r2SCAN+rVV10 run on single F atom on free-standing graphene with a 5-7-7-5 (Stone-Wales) defect, at the landing position finished: maximum guest harmonic frequency in the rigid-sheet approximation = 553 cm-1, 2nd highest harmonic normal-mode frequency of the guest with all host atoms fixed = 239 cm-1, harmonic vib. freq. of the guest (3rd highest, fixed host) = 222 cm-1